DFT results

| crystal | space group | method | result |
|---|---|---|---|
| LaNdCu2O2Te2 | P4mm | r2SCAN | formation energy -2.0 eV per atom |
| Au1 N1 Nb1 Ti2 | P4/mmm, No. 123 | r2SCAN | log moment slope with log volume 2.08; hydrostatic bulk modulus 202 GPa |